Q: What does DFT-LDA give for LiTaS3 (space group Amm2, #38)?
A: The formation energy is -1.05 eV/atom.

Q: What does PW91 give for YScSi2O7 (space group C2, #5) (remark: doubtful: it includes the strain energy of another functional's geometry)?
A: The formation energy is -3.21 eV/atom.

Q: What does DFT-LDA give for BeMg3Hg3Se7 (space group R3m)?
A: The formation energy is -0.67 eV/atom.

Q: What does DFT (PBE) give for TaO2 (tantalum dioxide) (space group Pbca, #61)?
A: The formation energy is -2.49 eV/atom.

Task: estimate the r2SCAN+D3(BJ) result for LiZnAuSn (space group F-43m, #216).
Answer: formation energy -0.24 eV/atom

Task: estimate the PET-OMat-S (machine-learned potential) result for InGa2As3 (space group Imm2, #44).
Answer: formation energy -0.29 eV/atom

Task: estimate the PBE+D3(BJ) result for BiSb3Se2Te4 (space group R3m, #160).
Answer: formation energy -0.19 eV/atom

Q: What does DFT (PBEsol) give for Pd2Ni2SiGe3 (space group Pm, #6)?
A: The formation energy is -0.44 eV/atom.

Task: estimate the PET-OMAD-S (machine-learned potential) result for NaYBi6 (space group P4/mmm, #123).
Answer: formation energy -0.32 eV/atom

Task: estimate the r2SCAN meta-GGA result for ZrSnS3Se (space group P3m1, #156) (remark: doubtful: it includes the strain energy of another functional's geometry).
Answer: formation energy -1.12 eV/atom

Task: estimate the r2SCAN meta-GGA result for IrC (space group Pnma, #62).
Answer: formation energy 0.76 eV/atom

Task: estimate the PBEsol+D3 result for MgGaAlSe4 (space group I-4).
Answer: formation energy -0.87 eV/atom

Q: What does PBE+U give for KCoGe2O6 (space group C2/c, #15)?
A: The formation energy is -1.89 eV/atom.

Q: What does PET-OMat-S (machine-learned potential) give for defect chalcopyrite mercury thiogallate?
A: The formation energy is -0.55 eV/atom.

Q: What does DFT (PBE) give for Fe8Co7Pt (space group P4/mmm, #123)?
A: The formation energy is -0.07 eV/atom.

Task: estimate the DFT (PBEsol) result for TiTaW2 (space group Cmm2, #35).
Answer: formation energy 0.00 eV/atom